Simulation summary

* Ba3HfTi2O9 (Amm2): GGA-PBE (remark: doubtful: it includes the strain energy of another functional's geometry) ΔE_f -3.2 eV atom⁻¹
* Ni3Ag3In2 (R3m), P = 3 GPa: r²SCAN calculated E_gap 0.0 eV